DFT results

the reaction Si2Cl6* → 2 SiCl3* on Si-terminated IrSi(011) (axes b < a < c) precovered with 7.6 Si per nm² (1.57 nm² cell) was studied in r²SCAN+rVV10//rev-vdW-DF2 (remark: the same calculation in rev-vdW-DF2 missed its lab check on clean surfaces' barriers; only an estimate, as no saddle converged), where its barrier height from the adsorbed reactant to the transition state equals 1.32 eV and its transition-state level on the energy profile, with the gas-phase reactant as zero equals 0.71 eV. the surface reaction CH3CH2OH* → CH3CHOH* + H* over Ir(111) in the presence of 3.1 adsorbed acac groups per nm² (1.61 nm² cell, acac: acetylacetonate) was studied in r²SCAN+rVV10//rev-vdW-DF2 (remark: the same calculation in rev-vdW-DF2 missed its lab check on clean surfaces' barriers; the layer has a lower arrangement that the search missed; the search may have missed a lower arrangement of the layer), where its barrier height from the adsorbed reactant to the transition state equals 0.95 eV and its transition-state level on the energy profile, with the gas-phase reactant as zero equals 0.23 eV. the reaction Co(acac)3* → Co(CH3C(O)CHC(CH2)O)(acac)2* + H* on Co/Si-terminated CoSi(100) precovered with 10.2 H per nm² (1.56 nm² cell, acac: acetylacetonate) was studied in rev-vdW-DF2 (remark: this method missed its lab check on clean surfaces' barriers), where its barrier height from the adsorbed reactant to the transition state equals 1.08 eV and its transition-state level on the energy profile, with the gas-phase reactant as zero equals 0.38 eV. the elementary step MoI3* + * → MoI2* + I* on Mo5Si3(110) with Si termination was studied in rev-vdW-DF2 (remark: this method missed its lab check; close to its periodic image, so may depend on the cell's size; the barrier may be too low, as DFT didn't follow the whole path), where its barrier height from the adsorbed reactant to the transition state equals 0.33 eV. Within optB88-vdW//rev-vdW-DF2, the reaction CH3OH* → CH3O* + H* on Mo/Si-terminated tetragonal MoSi2(110) (remark: the same calculation in rev-vdW-DF2 missed its lab check) is found to have a barrier height from the adsorbed reactant to the transition state of 0.96 eV and a transition-state level on the energy profile, with the gas-phase reactant as zero of 0.06 eV. Within r²SCAN+rVV10//rev-vdW-DF2, the reaction CH3OH* → CH2OH* + H* on Rh(111) precovered with 1.3 hfac per nm² (1.57 nm² cell, hfac: hexafluoroacetylacetonate) (remark: the same calculation in rev-vdW-DF2 missed its lab check on clean surfaces' barriers; the slab's lower magnetic state isn't used) is found to have a barrier height from the adsorbed reactant to the transition state of 0.76 eV and an activation energy of the reverse reaction from the separately adsorbed products of 0.79 eV. the reaction Mo((CH3)3CN)2(N(CH3)2)2* → Mo((CH3)3CN)2(CH3NCH2)(N(CH3)2)* + H* on Mo(110) precovered with 14.3 Zn per nm² (1.75 nm² cell) was studied in rev-vdW-DF2 (remark: this method missed its lab check on clean surfaces' barriers), where its barrier height from the adsorbed reactant to the transition state equals 1.53 eV and its transition-state level on the energy profile, with the gas-phase reactant as zero equals 0.34 eV. the reaction Al(N(CH3)2)3* → Al(N(CH3)2)2* + N(CH3)2* on Al/Sc-terminated Al3Sc(111) precovered with 6.9 Cl per nm² (2.03 nm² cell) was studied in RPBE//rev-vdW-DF2 (remark: the layer rearranges into a higher form than its reference, and a lower one may exist; the reactant is unbound in this method, so this means little), where its barrier height from the adsorbed reactant to the transition state equals 0.62 eV. bond scission in MoOBr* yielding MoBr* + O* on Si-terminated Mo3Si(110) after adsorption of an additional 17.7 Si atoms nm⁻² (1.35 nm² cell) was studied in optB88-vdW//rev-vdW-DF2 (remark: the same calculation in rev-vdW-DF2 missed its lab check on clean surfaces' barriers; the surface itself rearranges; the saddle has no imaginary mode on a rigid slab; the search may have missed a lower arrangement of the layer), where its barrier height from the adsorbed reactant to the transition state equals 0.51 eV. the reaction Rh(PF3)* → Rh* + PF3* on Al/Rh-terminated RhAl(110) precovered with 4.0 Al(CH3) per nm² (1.01 nm² cell) was studied in rev-vdW-DF2 (remark: this method missed its lab check on clean surfaces' barriers), where its barrier height from the adsorbed reactant to the transition state equals 0.93 eV, its activation energy of the reverse reaction from the separately adsorbed products equals 1.20 eV and its ΔETS relative to the clean surface (gas-phase reference for both) equals -1.37 eV. F transfer from adsorbed SiF2CH3 to the Si/Ti-terminated C54-TiSi2(131) surface (unit cell with a < b < c) to give SiFCH3* and F* was studied in optB88-vdW//rev-vdW-DF2 (remark: the same calculation in rev-vdW-DF2 missed its lab check; a reactant or product has no intact minimum; further bonds break past the saddle), where its barrier height from the adsorbed reactant to the transition state equals 0.02 eV. Within r²SCAN+rVV10//rev-vdW-DF2, the reaction Ru(C6H6)(chd)* → Ru(cyclo[CCHCHCHCHCH])(chd)* + H* on Ru(10-15) precovered with 5.9 O per nm² (1.69 nm² cell, chd: 1,3-cyclohexadiene) (remark: the same calculation in rev-vdW-DF2 missed its lab check on clean surfaces' barriers; the layer rearranges into a higher form than its reference, and a lower one may exist; an adsorbate's ring lies on the surface, and has nearly left its metal; the search may have missed a lower arrangement of the layer) is found to have a barrier height from the adsorbed reactant to the transition state of 0.56 eV. the surface step acac* → CH3C(O)CHC(CH2)O* + H* on the Al-terminated NiAl(100) surface (acac: acetylacetonate) was studied in rev-vdW-DF2 (remark: this method missed its lab check), where its barrier height from the adsorbed reactant to the transition state equals 0.74 eV. the bond-breaking step CHCHCH* → C2H2* + CH* on η2-CuAl(001) (b < c < a) terminated in Al/Cu was studied in optB88-vdW//rev-vdW-DF2 (remark: the same calculation in rev-vdW-DF2 missed its lab check; the surface itself rearranges), where its barrier height from the adsorbed reactant to the transition state equals 2.14 eV. Within rev-vdW-DF2, the dissociation of adsorbed CH3C into adsorbed CH2C and H on the Al/Ru-terminated RuAl(110) surface (remark: this method missed its lab check) is found to have a barrier height from the adsorbed reactant to the transition state of 0.63 eV. the reaction CH4* → CH3* + H* on Al-terminated γ-TiAl(110) precovered with 4.4 Al(CH3) per nm² (1.37 nm² cell) was studied in optB88-vdW//rev-vdW-DF2 (remark: the same calculation in rev-vdW-DF2 missed its lab check on clean surfaces' barriers), where its barrier height from the adsorbed reactant to the transition state equals 1.85 eV, its activation energy of the reverse reaction from the separately adsorbed products equals 1.26 eV, its transition-state level on the energy profile, with the gas-phase reactant as zero equals 1.63 eV and its ΔETS relative to the clean surface (gas-phase reference for both) equals 0.22 eV. Within optB88-vdW//rev-vdW-DF2, dissociation of adsorbed Al(N(CH3)2)2(Cp) into Al(N(CH3)2)(Cp) and N(CH3)2, both adsorbed, on Al-terminated Ni2Al3(10-11) (remark: the same calculation in rev-vdW-DF2 missed its lab check; an adsorbate's ring lies on the surface, and has nearly left its metal) is found to have a barrier height from the adsorbed reactant to the transition state of 0.95 eV. Within optB88-vdW//rev-vdW-DF2, the dissociation of adsorbed HCHO into adsorbed CH2 and O on the Si/Ti-terminated Ti5Si3(0001) surface (remark: the same calculation in rev-vdW-DF2 missed its lab check; the program warned about an electronic state) is found to have a barrier height from the adsorbed reactant to the transition state of 0.59 eV and a transition-state level on the energy profile, with the gas-phase reactant as zero of -2.56 eV. Within r²SCAN+rVV10//rev-vdW-DF2, the conversion of adsorbed Hf(NH)Cl2 to adsorbed Hf(HCl)NCl on the Hf/N-terminated HfN(100) surface (remark: the same calculation in rev-vdW-DF2 missed its lab check) is found to have a barrier height from the adsorbed reactant to the transition state of 3.36 eV. Within RPBE//rev-vdW-DF2, the reaction RhCl(CO)2* → Rh(CO)2* + Cl* on Si-terminated MnP-type RhSi(011) (axes b < a < c) precovered with 3.8 N(CH3)2 per nm² (1.58 nm² cell) (remark: the saddle has no imaginary mode on a rigid slab) is found to have a barrier height from the adsorbed reactant to the transition state of 0.19 eV, a transition-state level on the energy profile, with the gas-phase reactant as zero of -0.66 eV and a ΔETS relative to the clean surface (gas-phase reference for both) of 1.28 eV. Mo(N(CH3)2)4(NH2)* → Mo(N(CH3)2)4* + NH2* on Mo/N-terminated β-Mo2N(001) was studied in RPBE//rev-vdW-DF2, where its barrier height from the adsorbed reactant to the transition state equals 0.90 eV. Within RPBE//rev-vdW-DF2, the reaction SiH3Cl* → SiH2Cl* + H* on Si-terminated tetragonal WSi2(112) precovered with 9.6 Si per nm² (1.24 nm² cell) (remark: the surface itself rearranges; the reactant is unbound in this method, so this means little) is found to have a barrier height from the adsorbed reactant to the transition state of 0.37 eV. Within r²SCAN+rVV10//rev-vdW-DF2, the reaction Si2Cl6* → 2 SiCl3* on Si-terminated NbSi2(10-12) precovered with 7.8 Cl per nm² (1.53 nm² cell) (remark: the same calculation in rev-vdW-DF2 missed its lab check on clean surfaces' barriers; the surface itself rearranges; the layer rearranges into a lower form than its reference; counts from the reactant's rearranged layer; the top may be too high, as its layer is in a higher form than the reactant's; only an estimate, as no saddle converged) is found to have a barrier height from the adsorbed reactant to the transition state of 5.08 eV. the reaction Cu(P(CH3)3)(Cp)* → Cu(P(CH3)3)* + (Cp)* on Al-terminated θ-CuAl2(001) precovered with 6.6 CH3 per nm² (1.83 nm² cell) was studied in optB88-vdW//rev-vdW-DF2 (remark: the same calculation in rev-vdW-DF2 missed its lab check on clean surfaces' barriers; the surface itself rearranges; the saddle has no imaginary mode on a rigid slab; the layer rearranges into a higher form than its reference, and a lower one may exist), where its barrier height from the adsorbed reactant to the transition state equals 0.62 eV.